Within r2SCAN, Zr3N4 (Cmcm) is found to have a formation energy from the elements of -1.78 eV per atom. Within OFR2, MnNi5 (Cmmm) is found to have a formation energy from the elements of -0.09 eV per atom. sulvanite-type Cu3VTe4 (P-43m) was studied in r2SCAN+rVV10, where its formation energy from the elements equals -0.28 eV per atom. Within r2SCAN, NiAs-type CuSn (P63/mmc) is found to have a formation energy from the elements of 0.01 eV per atom. Within r2SCAN, Ti2WGe2 (P4/mbm) is found to have a formation energy from the elements of -0.51 eV per atom. ScMoO4 (P2/c) was studied in r2SCAN0, where its formation energy from the elements equals -2.84 eV per atom. Sb4O5Cl2 (P21/c) was studied in r2SCAN+rVV10, where its formation energy from the elements equals -1.41 eV per atom. In the lab, it shows a formation enthalpy of -1451.4 kJ/mol (single crystal, 298 K). Within r2SCAN, Ca5ZnO6 (C2/m) is found to have a formation energy from the elements of -2.90 eV per atom. Sc4Zr3O12 (R3) was studied in r2SCAN, where its formation energy from the elements equals -3.79 eV per atom. Within r2SCAN, Ca2Au3In4Si2 (Cmmm) is found to have a formation energy from the elements of -0.50 eV per atom. Within r2SCAN, Ga2TeS2 (I4_1md) is found to have a formation energy from the elements of -0.69 eV per atom. VMnB3 (Cmcm) was studied in r2SCAN, where its formation energy from the elements equals -0.67 eV per atom. Rh2In3 (P-3m1) was studied in r2SCAN, where its formation energy from the elements equals -0.46 eV per atom. Within r2SCAN, OsAl3 (P6_3/mmc) is found to have a formation energy from the elements of -0.52 eV per atom. Zr2P3S (P4mm) was studied in r2SCAN, where its formation energy from the elements equals -1.24 eV per atom. Within r2SCAN+rVV10, C10N2SeF6 (P21) is found to have a formation energy from the elements of -0.48 eV per atom. Within r2SCAN, Ga2BiAs (I-42d) is found to have a formation energy from the elements of -0.21 eV per atom. RuZn3 (I4/mmm) was studied in r2SCAN, where its formation energy from the elements equals -0.17 eV per atom. CuMg2InSe4 (I-4) was studied in r2SCANh, where its formation energy from the elements equals -1.05 eV per atom. Within r2SCAN+rVV10, Mg3BiSb (P3m1) is found to have a formation energy from the elements of -0.40 eV per atom. Sr3Al2Sn2 (Immm) was studied in r2SCAN+rVV10, where its formation energy from the elements equals -0.63 eV per atom. CsNdHgSe3 (Cmcm) was studied in r2SCAN+rVV10, where its formation energy from the elements equals -1.46 eV per atom. Within HSEsol, Na2PbBr4 (Cmmm) is found to have a formation energy from the elements of -1.39 eV per atom. ScTi4N4 (I4/m) was studied in r2SCAN, where its formation energy from the elements equals -1.83 eV per atom.